OFR2 run on Zr3TaC2 (Pm, No. 6) (remark: doubtful: the cells may differ in a second way, such as a distortion that only some of them made, so their differences needn't come from the stated change) finished: energy per atom referenced to the P-3m1 atomic arrangement = 0.269 meV per atom
PBEsol run on MnFe (P-6m2, No. 187), P-6m2 ordering, 56% unlike pairs (remark: doubtful: the cells may be in different spin or electronic states, so their differences needn't come from the stated change) finished: energy per atom referenced to the P-3m1 atomic arrangement = 10.30 meV per atom